DFT results

| compound | space group | system | theory | remark | result |
|---|---|---|---|---|---|
| TlHF2 | R-3m | uniaxially strained by -1% along [0001] | PBEsol | without LO-TO splitting | maximum zone-center phonon frequency (no LO-TO splitting) 1453 1/cm |
| CsHF | C2/m | +1.5% axial strain along [100] at fixed cross-section | PET-OMAD-S (machine-learned potential) | - | E_strain 0.624 meV per atom; uniaxial stress (tension positive) 0.564 GPa |
| MgInAl | Imma | - | PET-OMAD-S (machine-learned potential) | - | bulk modulus 48 GPa |
| ordered Ba0.8Ca0.2Te | I4/mmm | biaxial ε_∥ = +1.6%, (110) plane | rev-vdW-DF2 | - | calculated energy band gap 1.41 eV |